At the r2SCAN ΔSCF level, H in an interstitial position paired with a Ti vacancy ($\mathrm{H_{i}}$–$\mathrm{V_{Ti}}$) in antiferrodistortive SrTiO$_3$ (charge -3, atom: Sr with 12 O at 2.55 to 3.01 Å, 3.2 Å from the defect) (remark: such values missed their lab check, which had only other elements) shows a ΔBE(Sr 3d) vs. defect-free bulk of 0.04 eV, an initial-state component of the strontium 3d XPS chemical shift, referenced to the defect-free host of 0.04 eV and a core-hole screening component of the strontium 3d XPS chemical shift vs. the defect-free crystal of 0.00 eV.
At the r2SCAN + spin-orbit coupling + Boltzmann transport with a constant mean free path level, ilmenite AgBiO$_3$ (DFT-r2SCAN optimised crystal structure) (remark: the same calculation in r2SCAN missed its lab check; its Fermi surface is small, so slight doping could change this greatly) shows an ordinary Hall coefficient R$_0$ at 295 K in a weak field parallel to a (negative for electron-like carriers) of -19.2 ×10⁻¹⁰ m³/C, a low-field ordinary Hall coefficient R$_H$ at 295 K for B ∥ c of -113 ×10⁻¹⁰ m³/C and an ordinary Hall coefficient R$_0$ in the weak-field limit at 295 K, averaged over directions (negative for electron-like carriers) of -50.5 ×10⁻¹⁰ m³/C.
According to LAK + Landauer transport, copper at a Σ3 (112)[1$\bar{1}$0] symmetrical tilt grain boundary in face-centered cubic iridium (substituted for Ir, areal solute concentration 1.38 atoms/nm²) (remark: the same calculation in r2SCAN missed its lab check on pure metals' clean boundaries; may not be converged) has a Δγ$_{GB}$ (specific resistance change from the clean GB) of 0.093 fΩ m², a specific resistance of 0.696 fΩ m², an electron reflection coefficient R (mean) of 57.7 % and a conductance per area from the Landauer formula of 0.8289 ×10¹⁵ S/m².
According to binary-encounter-Bethe (BEB) theory on Hartree-Fock orbitals with an ωB97M-V threshold, gaseous BCl3(PMe3) (name: trichloro(trimethylphosphine)boron) (remark: not checked against measurements) has a total electron-impact ionization cross section at 10 eV of 0.0479 Å², a total electron-impact ionization cross section at 12 eV of 0.606 Å², a total electron-impact ionization cross section at 15 eV of 2.80 Å², a total electron-impact ionization cross section at 20 eV of 7.91 Å², a total electron-impact ionization cross section at 30 eV of 15.4 Å² and a total electron-impact ionization cross section at 50 eV of 21.5 Å².
At the ωB97M-V/SMD//B3LYP-D4 level, the solution-phase oxidation by HO$_2$⁻ of the Si–Ge linkage in Si(GeH$_3$)F$_2$–GeH$_3$ (a cluster mimicking SiGe, with water as solvent) (explicit solvation by 3 extra waters, 1 molar etchant, oxidation in more than one elementary step) (remark: this method missed its lab check; another path, with a much lower barrier, may be taken instead; ωB97M-V's barriers for Ge and SiGe are far above those from measured etch rates) shows a Gibbs free energy of activation ΔG‡ at 25 °C for the greatest climb from the reactants or any previously reached minimum of 28.0 kJ mol⁻¹ and a log10 of the Eyring rate constant per bond (s⁻¹) at 25 °C and 1 M etchant of 7.9.
At the r2SCAN+rVV10 level, the 180° domain wall on (31-40) in wurtzite BeO (an IDB* with a kink every 3½ cells, whose step moves those kinks, at -2% biaxial strain across the polar axis) (remark: not checked against measurements) shows a domain wall energy of 276.4 mJ/m², a domain-wall migration barrier per unit area of 162.5 mJ/m², a depinning field for rigid motion of the whole domain wall at 0 K of 36 MV/cm and a polarisation change across the domain wall of 261.2 μC/cm2.
At the r2SCAN level, H interstitial in amorphous In-Ga-O (In:Ga = 1:2) (remark: a learned potential made the glass; the activation energy is too high, to judge by measurements) shows a σ$_{Em}$,LR over samples, from the deepest site, q = +1 of 0.16 eV.
According to r2SCAN+rVV10, wurtzite GaN doped with 4.17% B on the cation sites ((0001) thin film, in-plane biaxial strain -2%, one Ga$_{46}$B$_2$N$_{48}$ quasirandom supercell, homogeneous ferroelectric switching along the path through the planar h-BN-like configuration) (remark: this method missed its lab check; real films switch at far lower fields) has an E$_c$ (intrinsic, max. path slope, forward) of 49.4 MV/cm and a homogeneous-switching coercive field from the path's steepest slope, backward of 49.5 MV/cm.